Compound; Symmetry; Case; Functional; Density of states within about 0.4 eV of the Fermi energy [states/eV per atom]
RuV11; #12; Fe-for-vanadium substitution (Fe_V) (site 3 of 5), 1 in 22; BEEF-vdW; 1.198
Ca2Zn3GaGe4; C222; -; DFT-r2SCAN; 0.198
Pd2Sc3Ge4; #12; As-for-Ge substitution (As_Ge) (9-fold site), 1 in 12; DFT-PBEsol; 0.381
HfZrInAl; P4mm; Cd substituting for In, 1 in 8; r²SCAN+rVV10; 0.622